First-principles data

| formula | space group | case | theory | result |
|---|---|---|---|---|
| SnBi2Se2Te2 | I-4m2 | - | HSEsol | calculated band gap 0.00 eV |
| AlSBr | R3m | - | RPA@r²SCAN | energy relative to the P21/m structure -2.17 meV/atom |
| CuMgAlSe3 | Cm | - | HSE06 | volume 23.3 Å³/atom |
| CsBrF6 | R-3m | on the lattice of CsClF6 | r²SCAN | onset of strong absorption (10 per μm) 4.138 eV; reflectance at 589 nm 8.625 %; refractive index at 589 nm 1.832; extinction coefficient at 589 nm 0.000; refractive index at 193 nm 1.438; extinction coefficient at 193 nm 0.407 |